Computed values

I4/mmm CaO2(001) on I4/mcm RbN3(101), fit 2
functional: r²SCAN+rVV10 with HSE06 band edges
valence offset (film less substrate): -0.252 eV
conduction offset (film less substrate): -0.701 eV

ZnTe (110) [F-43m]/MoTe<sub>2</sub> (0001) [P6<sub>3</sub>/mmc] heterojunction
functional: r²SCAN+rVV10 with HSE06 band edges
valence offset (film less substrate): -0.261 eV
conduction offset (film less substrate): 0.564 eV

Sb<sub>2</sub>S<sub>3</sub> (100) [Pnma]/HfSe<sub>2</sub> (0001) [P-3m1] heterojunction
functional: r²SCAN+rVV10 with HSE06 band edges
valence offset (film less substrate): 0.0646 eV
conduction offset (film less substrate): 0.851 eV

CuFeO<sub>2</sub> (01-12) [R-3m]/AgCoO<sub>2</sub> (10-10) [P6<sub>3</sub>/mmc] heterojunction
functional: r²SCAN+rVV10 with HSE06 band edges
valence offset (film less substrate): 1.13 eV
conduction offset (film less substrate): 0.0521 eV

P63/m Si3N4(10-10) on Fm-3m Li2Se(111)
functional: r²SCAN+rVV10 with HSE06 band edges
valence offset (film less substrate): 0.388 eV
conduction offset (film less substrate): 2.50 eV

CsO (011) [Immm]/Si (110) [Fd-3m] heterojunction
functional: r²SCAN+rVV10 with HSE06 band edges
valence offset (film less substrate): -0.139 eV
conduction offset (film less substrate): 1.97 eV

Te<sub>3</sub>SeO<sub>8</sub> (001) [P-1]/MoTe<sub>2</sub> (0001) [P6<sub>3</sub>/mmc] heterojunction
functional: r²SCAN+rVV10 with HSE06 band edges
valence offset (film less substrate): -1.78 eV
conduction offset (film less substrate): 0.925 eV

Cmcm La3TaO7(001) on Pnma CaSnO3(001)
functional: r²SCAN+rVV10 with HSE06 band edges
valence offset (film less substrate): 0.456 eV
conduction offset (film less substrate): 1.18 eV

BAs (110) [F-43m]/BiVO<sub>4</sub> (010) [Pbcn] heterojunction
functional: r²SCAN+rVV10 with HSE06 band edges
valence offset (film less substrate): 2.68 eV
conduction offset (film less substrate): 0.881 eV

La<sub>2</sub>Hf<sub>2</sub>O<sub>7</sub> (110) [Fd-3m]/InS (100) [Pnnm] heterojunction
functional: r²SCAN+rVV10 with HSE06 band edges
valence offset (film less substrate): -1.30 eV
conduction offset (film less substrate): 2.72 eV

SrAgP (10-10) [P6<sub>3</sub>/mmc]/GaAs (110) [F-43m] heterojunction
functional: r²SCAN+rVV10 with HSE06 band edges
valence offset (film less substrate): 0.532 eV
conduction offset (film less substrate): 0.169 eV

SiC (110) [F-43m]/RuAl<sub>2</sub> (111) [Fddd] heterojunction
functional: r²SCAN+rVV10 with HSE06 band edges
valence offset (film less substrate): -1.76 eV
conduction offset (film less substrate): -0.132 eV

TbNiSb (110) [F-43m]/CuInSe<sub>2</sub> (101) [I-42d] heterojunction
functional: r²SCAN+rVV10 with HSE06 band edges
remark: 4f levels left out
valence offset (film less substrate): 0.763 eV
conduction offset (film less substrate): 0.469 eV

BAs (110) [F-43m]/CaSnO<sub>3</sub> (001) [Pnma] heterojunction
functional: r²SCAN+rVV10 with HSE06 band edges
valence offset (film less substrate): 4.22 eV
conduction offset (film less substrate): 1.77 eV

P4/nmm SmSF(001) on F-43m CdS(100)
functional: r²SCAN+rVV10 with HSE06 band edges
remark: 4f levels left out
valence offset (film less substrate): -1.44 eV
conduction offset (film less substrate): -1.51 eV

P-4m2 InGaAs2(100) [zincblende (110)] on P63/mmc CaIn2P2(10-10)
functional: r²SCAN+rVV10 with HSE06 band edges
valence offset (film less substrate): -1.21 eV
conduction offset (film less substrate): -1.79 eV